Computed values

compound	symmetry	case	method	remark	result
3-layer WS$_{2}$ nanosheet with AbA BaB AbA interlayer registry	-	sites labeled bottom to top, uppercase for anions and lowercase for cations	optB86b-vdW	not checked against measurements	van der Waals gap between the facing atomic planes of layers 1 and 2 from the bottom 3.076 angstrom; van der Waals gap between the facing atomic planes of layers 2 and 3 from the bottom 3.076 angstrom
C$_{6}$H$_{5}$NH$_{2}$···Si(OCH$_{3}$)(OSiH$_{3}$)$_{3}$ reactant complex on the gas-phase pathway to Si(OH)(OSiH$_{3}$)$_{3}$ + C$_{6}$H$_{5}$NHCH$_{3}$	-	singlet; second reactant: a molecular model of a methoxy group; surface modeled: silica	PW6B95-D3(BJ)//ωB97X-D3(BJ)	not checked against measurements	ΔH_298 with respect to the isolated reactants -35.6 kJ/mol
rocksalt MgO with 1 Mg replaced by Be in a supercell of 16 formula units	-	(111) film at -1% biaxial strain, space group Cm, pseudocubic axes a ≤ b ≤ c, single domain at 0 K and fixed strain	r²SCAN+rVV10 with PBEsol's Born charges and ε∞	not checked against measurements; r2SCAN+rVV10 misses the rise in permittivity seen in real (Be,Mg)O films	out-of-plane ε$_{r}$ between E = −1 and +1 MV/cm 10.1; out-of-plane ΔP at 1 MV/cm 0.80 μC/cm2; out-of-plane energy storage density at 1 MV/cm 0.40 J/cm³
second intermediate in the aqueous cleavage of the Si-Ge bond of SiH2(GeH3)-GeH3 (a cluster model of SiGe) by water	-	3 further explicit waters, in pure water, associative path; at this point: with the bond broken and a new group on the center	ωB97M-V/SMD//B3LYP-D4	-	central Si atomic charge (IAO) 0.87 e; IAO partial charge of the leaving germanium atom -0.35 e; Wiberg bond index (WBI) for the new Si-O bond 0.72
α-cristobalite SiO2(101) with 4.9 single silanols per nm²	-	band of the Si-O stretch of OH bonded to Si (mixed with the motion of the slab's own bonds; 2 modes per cell) at the reacting site after the step Hf-O-H* + SiCl4 → Hf-O-SiCl3* + HCl (earlier: HfCl4 binds at O-H and loses Cl as HCl, then H2O replaces the grafted group's Cl with OH, releasing HCl (three times)), 1.6 nm² cell	rev-vdW-DF2	the product may have lower forms	average interatomic distance in the bonds that stretch 1.630 angstrom
anatase TiO2 with 1 Y for Ti and 1 Ta for Ti in 16 formula units	-	lowest arrangement found, stress-free, space group P1, the ideal anatase cell's axes a ≤ b	PBEsol on r²SCAN+rVV10 geometries	not checked against measurements	mean Born dynamical charge of titanium in the a direction 6.29 e; mean Ti BEC along b 6.36 e; avg. Ti Born effective charge (BEC, cc component) 5.50 e; mean Born dynamical charge of yttrium in the a direction 4.34 e; mean Y BEC along b 4.35 e; avg. Y Born effective charge (BEC, cc component) 4.20 e
bare, unpassivated (100) ZrN	-	surface Zr atom (bonded to 6 N; 2.3 Å below the surface's top heavy atom; one of 13 alike)	r²SCAN ΔSCF on r²SCAN+rVV10 geometries	its lab check passed, but had no case like this	Zr 3d5/2 relative binding energy (substrate line set to zero) -0.17 eV; initial-state contribution to the Zr 3d5/2 core-level shift relative to the substrate peak -0.09 eV; Zr 3d5/2 core-level shift from the substrate line (final-state part only) -0.08 eV
gaseous Nb(NtBu)(OH)⁺	-	doublet, cation of: (tert-butylimido)(hydroxo)niobium	ωB97X-D3(BJ)	-	Nb–N distance 1.701 angstrom; Nb–O distance 1.840 angstrom; θ_N-Nb-O 106 °
Cu substituting for Si at the Σ7 (321)[-111] symmetric tilt grain boundary in diamond-cubic Si	-	substituting for Si 2.2 Å from the boundary plane, charge 0, one solute atom per 1.66 nm²	r2SCAN meta-GGA	not checked against measurements	E$_{seg}$ relative to a substitutional site in bulk Si (negative if bound) -0.94 eV
tetragonal (P42/nmc) ZrO2 with Sb on 6.25% of the cation sites and compensating vacancies on 1.56% of the O sites	-	stress-free, one quasi-random Zr30Sb2O63 cell	r²SCAN+rVV10	the tetragonal cell is distorted, and is tetragonal only on average	mean Born charge of antimony 4.29 e; mean Born charge of zirconium 5.44 e; mean Born charge of oxygen -2.73 e
wurtzite-phase Ga$_{0.67}$Sc$_{0.33}$N(0001) layer between two platinum (111) contacts held at the same potential	-	monodomain ferroelectric 8 cation layers thick, fcc Pt strained to be commensurate with it, less abundant cation ordered into zigzag chains, sharp interfaces	r²SCAN+rVV10	this method missed its lab check; includes any change in the interface's bonding	switching-induced shift of the electron injection barrier (P away from minus toward the electrode) -0.27 eV; switching-induced shift of the electron injection barrier, extrapolated to a thick film (P away from minus toward the electrode) -0.27 eV; effective screening length of the metal–ferroelectric interface -0.010 angstrom
Ir(CH$_{2}$CHCH$_{2}$)$_{2}$(CH$_{2}$CHCH)* dissociation into Ir(CH$_{2}$CHCH$_{2}$)$_{2}$* and CH$_{2}$CHCH* on Ir(111)	-	-	rev-vdW-DF2	this method puts whole depositions too far uphill	ΔE$_{rxn}$ (species adsorbed separately) -0.50 eV
single gas-phase pair of neutral Si and Rh atoms	-	lowest-energy spin-unrestricted solution found	scalar-relativistic r²SCAN	-	excess of α over β electrons at an interatomic distance of 0.5 Å 3; excess of α over β electrons at an interatomic distance of 0.6 Å 1; excess of α over β electrons at an interatomic distance of 0.7 Å 3; excess of α over β electrons at an interatomic distance of 0.8 Å 3; excess of α over β electrons at an interatomic distance of 0.9 Å 3; excess of α over β electrons at an interatomic distance of 1 Å 1
HfO$_{2}$ on InP(001) with In termination	-	model's 3 O atoms bonded to two Hf in the amorphous HfO2 in a stack	PBEsol on HSE06 geometries	atoms' shifts narrowly missed their lab check; one small model of the interface	mean O 1s chemical shift (initial state) from the average binding energy in the bulk-like region of the amorphous HfO$_{2}$ -0.50 eV; min. initial-state O 1s CLS (vs. a-HfO$_{2}$ interior average) -0.76 eV; highest initial-state O 1s binding energy shift with respect to the average inside the a-HfO$_{2}$ -0.14 eV
additional copper atom in the amorphous InGaZnO$_{4}$ matrix	-	defect charge +1, energetically preferred site of each cell, arithmetic mean over cells	r2SCAN meta-GGA	this method missed its lab check; a learned potential made the glass	distance between Cu and the closest atom 1.85 angstrom
C	Fd-3m	K on C's site	DD-RSH-CAM	a further charge may be stable	max. stable charge state q 1 e; lowest stable charge state -2 e